Calculated properties

## monoclinic LaN<sub>2</sub> (010) (C2/c), 8.2 Å film
DFT-PBEsol results
surface energy σ: 1.14 J/m^2

## monoclinic CuSe<sub>2</sub>Cl (P2<sub>1</sub>/c), sheet, 5 layers
PBEsol+D3 results
EA: 4.92 eV

## orthorhombic SnPd (110), 9.9 Å film
r2SCAN+SOC results
remark: doubtful
D(E) averaged from about 0.2 eV below to about 0.2 eV above E<sub>F</sub>: 0.332 states/eV per atom

## tolovkite (IrSbS) (P213), (001) surface, 12.1 Å film
DFT-HSE06 results
surface energy σ: 1.31 J/m^2

## Au2Al, (110) film, about 8 Å thick, with In for the outermost Al
DFT-PBEsol results
mean NN distance: 2.571 Å
thickness excluding van der Waals radii: 7.481 Å
substituent–host nearest-neighbor distance in the film: 2.715 Å

## cubic Al<sub>4</sub>TaHf (F-43m), neutral Al-on-Ta antisite (Al<sub>Ta</sub>), 24-atom cell, from the pure elements
DFT (LDA) results
remark: doubtful: it includes the strain energy of another functional's geometry
energy of formation: 1.16 eV

## orthorhombic GaIn<sub>4</sub>Te<sub>4</sub>Se (Imm2)
DFT-PBEsol results
min. optical phonon freq. at Γ (imag. as negative): 23.94 cm^-1

## cubic AuBa<sub>2</sub>P (110) (Fm-3m), 13.8 Å film
r2SCAN+D3(BJ)-ATM+SOC results
theoretical bandgap: 0.69 eV

## Nb2B3 (Cmcm), (001) surface, 6.2 Å film
DFT-HSE06 results
D(E) averaged from about 0.2 eV below to about 0.2 eV above E<sub>F</sub>: 0.262 states/eV per atom

## rhombohedral ZnYPS (R-3m)
rVV10 results
volume: 22.3 Å3/atom

## trigonal GaCaLiF<sub>6</sub> (P312), neutral F vacancy (V<sub>F</sub>), 27-atom cell, from the pure elements
vdW-DF-cx results
remark: doubtful: it includes the strain energy of another functional's geometry
energy of formation: 6.06 eV

## orthorhombic Al<sub>3</sub>Cu<sub>7</sub>Ag<sub>2</sub> (Imm2)
PET-MAD-S 1.6 (machine-learned potential) results
ΔH<sub>f</sub>: -0.11 eV per atom

## Sr2SnF8 (C2/m), Ge substituting for Sn, 1 in 4
DFT-HSE06 results
lattice parameter along the a axis: 10.12 Å
unit-cell edge length b: 7.667 Å
lattice parameter c: 4.737 Å
average nearest-neighbor distance at the 6-coordinate dopant site: 1.809 Å
ΔV<sub>atom</sub>/V<sub>atom</sub>: -1.553 %

## orthorhombic WUC<sub>2</sub> (001) (Pnma), 11.0 Å film
r2SCAN+D3(BJ) results
theoretical bandgap: 0.00 eV

## cubic Al<sub>4</sub>Co<sub>8</sub>Nb<sub>3</sub>Ta (Pm-3m)
DFT-PBEsol results
ΔH<sub>f</sub>: -0.45 eV per atom

## alpha-Ti (P63/mmc), (10-11) surface, 6.6 Å film
HISS results
vacuum work function: 3.65 eV
measured: Ti (P63/mmc): work function 4.16 eV (mean of literature values)